Simulation summary

- Ru₂K₃RbO₈ (space group P-3m1): r2SCAN shifted to the HSE06 gap refractive index at 589 nm (across c) 1.89, refractive index at 589 nm (along c) 1.92
- HfKRbO₃ (space group C2/c): r2SCAN shifted to the HSE06 gap refractive index at 589 nm (along a) 1.70, refractive index at 589 nm (perpendicular to the ab plane) 1.75, refractive index at 589 nm (along b) 1.76